crystal & system & theory & remark & ¹⁴N HFC principal value A_ii (lowest in magnitude) [MHz] & ¹⁴N HFC principal value A_ii (second largest in magnitude) [MHz] & ¹⁴N HFC tensor principal value of greatest magnitude [MHz] & core polarisation term of the ¹⁴N isotropic HFCC [MHz] \\
\hline
beta-silicon nitride & As_N, charge +1, spin 1/2, on the N site with 3 Si at a mean 1.73 Å, about C3h symmetry, nucleus: N with 3 Si at 1.77 Å, 2.79 Å from the atom with the most spin, mean of 2 alike & DFT-HSE06 & this charge is never the stable one & 13.3 & 13.3 & 31.5 & -5.85 \\